Computed values

Formula, Symmetry, Functional, Result
Hf4GeSiC2, P-6m2, DFT-r2SCAN, average Bader volume per Hf atom 13.0 Å³; average Bader volume per Ge atom 23.1 Å³; average Bader volume per Si atom 22.4 Å³; average Bader volume per C atom 13.8 Å³
LiTaFeGe, F-43m, DFT-r2SCAN, average Bader volume per Li atom 2.7 Å³; average Bader volume per Ta atom 15.6 Å³; average Bader volume per Fe atom 14.2 Å³; average Bader volume per Ge atom 17.7 Å³
K(H2SeO3)(HSeO3), P21/c, r2SCAN+rVV10, average Bader volume per K atom 18.9 Å³; average Bader volume per H atom 1.4 Å³; average Bader volume per Se atom 15.2 Å³; average Bader volume per O atom 16.3 Å³
iron cobalt zinc carbide (FeCo2ZnC), C2/m, DFT-r2SCAN, average Bader volume per Fe atom 10.8 Å³; average Bader volume per Co atom 11.0 Å³; average Bader volume per Zn atom 12.8 Å³; average Bader volume per C atom 8.6 Å³
K2Na2Sm4Nb2O13, C2/c, DFT-r2SCAN, average Bader volume per K atom 19.3 Å³; average Bader volume per Na atom 8.1 Å³; average Bader volume per Sm atom 15.6 Å³; average Bader volume per Nb atom 10.2 Å³; average Bader volume per O atom 15.9 Å³
Zr-Ti-Rh compound ZrTi3Rh2, P4mm, DFT-r2SCAN, average Bader volume per Zr atom 17.5 Å³; average Bader volume per Ti atom 12.1 Å³; average Bader volume per Rh atom 21.5 Å³
Hf-Cr-Co compound Hf3CrCo8, R3m, DFT-r2SCAN, average Bader volume per Hf atom 13.4 Å³; average Bader volume per Cr atom 12.5 Å³; average Bader volume per Co atom 13.3 Å³
strontium bismuth oxide (Sr2Bi2O5), Ima2, DFT-r2SCAN, average Bader volume per Sr atom 17.8 Å³; average Bader volume per Bi atom 20.9 Å³; average Bader volume per O atom 16.7 Å³
V-Cr-Ru compound V6Cr5Ru, Immm, DFT-r2SCAN, average Bader volume per V atom 11.1 Å³; average Bader volume per Cr atom 13.6 Å³; average Bader volume per Ru atom 19.5 Å³
Ti-Nb-Mo-Al compound TiNbMoAl, P4mm, DFT-r2SCAN, average Bader volume per Ti atom 11.2 Å³; average Bader volume per Nb atom 17.1 Å³; average Bader volume per Mo atom 19.9 Å³; average Bader volume per Al atom 17.4 Å³
Y-Nb-Pt compound YNbPt6, P4/mmm, DFT-r2SCAN, average Bader volume per Y atom 12.2 Å³; average Bader volume per Nb atom 11.6 Å³; average Bader volume per Pt atom 17.9 Å³
titanium niobium sulfide (Ti3NbS8), R-3m, r2SCAN+rVV10, average Bader volume per Ti atom 8.7 Å³; average Bader volume per Nb atom 11.8 Å³; average Bader volume per S atom 25.0 Å³
LaPd6Ge4, P-6m2, DFT-r2SCAN, average Bader volume per La atom 20.7 Å³; average Bader volume per Pd atom 17.4 Å³; average Bader volume per Ge atom 15.0 Å³
C4H6NiS6, P21/c, r2SCAN+rVV10, average Bader volume per Ni atom 13.5 Å³; average Bader volume per C atom 10.5 Å³; average Bader volume per H atom 6.3 Å³; average Bader volume per S atom 25.3 Å³
zirconium tin oxide (ZrSnO4), C2/c, DFT-r2SCAN, average Bader volume per Zr atom 9.9 Å³; average Bader volume per Sn atom 10.0 Å³; average Bader volume per O atom 12.2 Å³
Li2MnSnCl6, R3, r2SCAN+U, average Bader volume per Li atom 3.8 Å³; average Bader volume per Mn atom 11.7 Å³; average Bader volume per Sn atom 22.4 Å³; average Bader volume per Cl atom 30.7 Å³
Sc-Ti compound ScTi2, Pmmn, DFT-r2SCAN, average Bader volume per Sc atom 14.0 Å³; average Bader volume per Ti atom 22.4 Å³
CsSrYCl6, P312, r2SCAN+rVV10, average Bader volume per Cs atom 40.0 Å³; average Bader volume per Sr atom 19.0 Å³; average Bader volume per Y atom 14.0 Å³; average Bader volume per Cl atom 37.5 Å³
Ti4C3S, P6_3/mmc, DFT-r2SCAN, average Bader volume per Ti atom 8.2 Å³; average Bader volume per C atom 13.0 Å³; average Bader volume per S atom 18.5 Å³
ScHf2Ga9, P4/mmm, DFT-r2SCAN, average Bader volume per Sc atom 11.1 Å³; average Bader volume per Hf atom 14.9 Å³; average Bader volume per Ga atom 17.8 Å³
barium nickel phosphide (BaNi9P5), P6_3/mmc, DFT-r2SCAN, average Bader volume per Ba atom 23.3 Å³; average Bader volume per Ni atom 11.0 Å³; average Bader volume per P atom 14.8 Å³
Mn-Fe compound Mn3Fe, I4/mmm, DFT-r2SCAN, average Bader volume per Mn atom 13.1 Å³; average Bader volume per Fe atom 14.1 Å³
Mg-Ga-Al compound MgGa5Al, P4/mmm, DFT-r2SCAN, average Bader volume per Mg atom 6.2 Å³; average Bader volume per Ga atom 21.9 Å³; average Bader volume per Al atom 12.6 Å³
Ti-Ta-Nb compound TiTaNb4, C2/m, DFT-r2SCAN, average Bader volume per Ti atom 12.4 Å³; average Bader volume per Ta atom 19.7 Å³; average Bader volume per Nb atom 18.7 Å³
calcium tin arsenide (Ca5Sn2As6), Pbam, r2SCAN+rVV10, average Bader volume per Ca atom 14.5 Å³; average Bader volume per Sn atom 23.3 Å³; average Bader volume per As atom 35.4 Å³
platinum scandium oxide (Pt2ScO6), P-31m, DFT-r2SCAN, average Bader volume per Pt atom 11.9 Å³; average Bader volume per Sc atom 8.7 Å³; average Bader volume per O atom 11.6 Å³
nickel cobalt selenide (NiCo3Se8), C2/m, r2SCAN+rVV10, average Bader volume per Ni atom 10.4 Å³; average Bader volume per Co atom 10.1 Å³; average Bader volume per Se atom 21.6 Å³
La-Fe-Bi compound La7Fe2Bi3, Cmmm, r2SCAN+rVV10, average Bader volume per La atom 25.4 Å³; average Bader volume per Fe atom 18.2 Å³; average Bader volume per Bi atom 45.8 Å³
manganese niobium selenide (MnNb3Se6), P6_322, DFT-r2SCAN, average Bader volume per Mn atom 11.8 Å³; average Bader volume per Nb atom 14.4 Å³; average Bader volume per Se atom 25.9 Å³
lanthanum platinum boride (LaPt3B), P4mm, DFT-r2SCAN, average Bader volume per La atom 18.1 Å³; average Bader volume per Pt atom 19.6 Å³; average Bader volume per B atom 7.1 Å³
Ni5(TeO3)4Cl2, C2/c, r2SCAN+U+rVV10, average Bader volume per Ni atom 9.3 Å³; average Bader volume per Te atom 19.8 Å³; average Bader volume per Cl atom 28.4 Å³; average Bader volume per O atom 12.7 Å³
CsSbTeO6, P312, DFT-r2SCAN, average Bader volume per Cs atom 37.2 Å³; average Bader volume per Sb atom 9.3 Å³; average Bader volume per Te atom 8.8 Å³; average Bader volume per O atom 16.3 Å³